DFT results

MgCuO3 in R-3, neutral Va_O center, 40-atom supercell, elemental reference states by MACE-MPA-0+D3(BJ) (machine-learned potential) -> formation energy 0.71 eV